Simulation summary

Q: What does r²SCAN give for the (100) face of HgSTe4Zn4 [Imm2] (6.4 Å thick film)?
A: The electron affinity is 3.66 eV.

Task: estimate the HSE06 result for a (001) surface slab of CaIrO3 (~10 Å thick, outermost O replaced by Se) (remark: doubtful).
Answer: electron affinity 4.25 eV

Q: What does HSE06 give for the (100) surface of TmVO4 [I41/amd] (3.5 Å film)?
A: The electron affinity is 3.28 eV.

Q: What does LDA give for the (100) face of Cl4Cs2F2Ge [I4/mmm] (3.5 Å thick film)?
A: The electron affinity is 2.99 eV.

Q: What does BEEF-vdW give for the (10-11) surface of SrMg2As2 [P-3m1] (6.8 Å film)?
A: The electron affinity is 2.75 eV.

Q: What does rMGGAC give for a two-dimensional crystal of C [P6/mmm] (2 ML) (remark: doubtful: the k-points may have missed a band edge, or a crossing of bands)?
A: The electron affinity is 4.03 eV.
Experiment gives C (graphene, P6/mmm) an electron affinity of 4.6 eV (monolayer).

Q: What does r²SCAN give for the (11-20) face of AcBi2Li2Rb [P-3m1] (7.3 Å thick film)?
A: The electron affinity is 2.65 eV.

Task: estimate the HSE06 result for the (11-20) surface of Lu2O2Se [P-3m1] (7.4 Å film).
Answer: electron affinity 2.14 eV

Q: What does HSE06 give for the (100) face of BiLuO3 [Pnma] (6.1 Å thick film)?
A: The electron affinity is 2.50 eV.

Q: What does r2SCAN+rVV10 give for a two-dimensional crystal of Hf3S4Se4Ti [Pm] (2 ML)?
A: The electron affinity is 5.43 eV.

Q: What does rVV10 give for a two-dimensional crystal of H4IN [P4/nmm] (2 ML)?
A: The electron affinity is 2.99 eV.

Q: What does PBEsol+D3 give for the (100) face of TlSe-type InKS2 (15.4 Å thick film)?
A: The electron affinity is 3.83 eV.

Q: What does HISS give for a sheet of HfS2?
A: The electron affinity is 4.89 eV.

Q: What does PBEsol give for the (001) surface of InAlSe2 [C2/c] (22.1 Å film)?
A: The electron affinity is 4.25 eV.

Task: estimate the TM result for the (010) surface of CdHg4SeTe4 [Imm2] (4.6 Å film).
Answer: electron affinity 4.01 eV

Q: What does HSE06 give for the (010) face of SnTe4Y4 [C2/m] (8.6 Å thick film)?
A: The electron affinity is 3.68 eV.

Task: estimate the PBEsol result for the (100) face of AgIn2NaTe4 [I-42m] (6.4 Å thick film).
Answer: electron affinity 4.09 eV

Task: estimate the AM05 result for the (001) face of AgClCs2 [Cmcm] (4.9 Å thick film).
Answer: electron affinity 1.06 eV

Task: estimate the r2SCAN-L result for a neutral Te antisite on the S site in a sheet of Ga3In3STe5 (supercell of 60 atoms) (remark: doubtful).
Answer: electron affinity 3.82 eV

Task: estimate the HSE06 result for a two-dimensional crystal of MoReS6Ta.
Answer: electron affinity 4.34 eV

Q: What does r²SCAN give for the (100) face of AgCuIn2S4 [I-42m] (5.6 Å thick film)?
A: The electron affinity is 4.51 eV.

Q: What does HSE12s give for the (11-20) face of CuIrS2 [R-3m] (10.7 Å thick film)?
A: The electron affinity is 4.62 eV.

Task: estimate the PBEsol result for the (010) face of BaCl2O6 [Fdd2] (13.3 Å thick film).
Answer: electron affinity 2.09 eV

Task: estimate the LDA result for the (110) face of Al3AsPSb [C222_1] (11.0 Å thick film).
Answer: electron affinity 4.27 eV